DFT results

DFT-HSE06 gives CaRuSn(100) surface (P4/nmm) (11.3 Å film) (remark: doubtful: it includes the strain energy of another functional's geometry) a surface energy γ of 1.26 J/m^2.
optB88-vdW gives a (11-20) film of LaIrZn (about 11 Å thick, with Co for the outermost Ir) a near-Fermi-level density of states (DOS, window half-width ≈ 0.2 eV) of 0.677 states/eV per atom.